Computed values

Calculations on chromium aluminum tin carbide (Cr4AlSnC2) (space group P-6m2) ((0001) in-plane biaxial strain of -2.4%) with revTPSS yield a DOS within ~0.2 eV of EF of 0.827 states/eV per atom, a spin polarisation near the Fermi level of -12.02 % and a highest spin moment of any atom of 0.555 Bohr magnetons.
With GGA-PBE, we obtain for TiBiFe2O6 (space group R3) (-2.25% uniaxial strain along [11-20]) (remark: doubtful: the cells may differ in a second way, such as a distortion that only some of them made, so their differences needn't come from the stated change) a DOS within ~0.2 eV of EF of 0.584 states/eV per atom, a spin polarisation near the Fermi level of -3.93 %, a highest spin moment of any atom of 3.433 Bohr magnetons, a strain energy of -0.433 meV atom⁻¹ and an axial stress under uniaxial loading (tensile positive) of -2.802 GPa.
With GGA-PBEsol, we obtain for Au3Ag2Sn (space group C2/m) (+2.4% biaxial strain in the (001) plane) a DOS within ~0.2 eV of EF of 0.270 states/eV per atom and an average of the two in-plane principal stresses (tension taken as positive) of 4.066 GPa.
With r2SCAN meta-GGA, we obtain for Hg2AsF (space group R3m) a DOS within ~0.2 eV of EF of 0.221 states/eV per atom and an average electron speed at the Fermi level of 4.848 10⁵ m/s.
With WC, we obtain for NiPtAsI (space group P3m1) (at 8 GPa) a DOS within ~0.2 eV of EF of 0.467 states/eV per atom and an average electron speed at the Fermi level of 4.352 10⁵ m/s.
Calculations on C54 TiSi2 (space group Fddd) (-1% uniaxial strain along [001]) with GGA-PBE yield a DOS within ~0.2 eV of EF of 0.364 states/eV per atom, a strain energy of 1.782 meV atom⁻¹ and an axial stress under uniaxial loading (tensile positive) of -4.037 GPa.
With GGA-PBEsol, we obtain for HfZr intermetallic (space group P-6m2) a DOS within ~0.2 eV of EF of 0.902 states/eV per atom and an average electron speed at the Fermi level of 3.124 10⁵ m/s.
With GGA-PBEsol, we obtain for TaRu2Ag (space group Fm-3m) (at 5 GPa) a DOS within ~0.2 eV of EF of 1.279 states/eV per atom and an average electron speed at the Fermi level of 3.143 10⁵ m/s.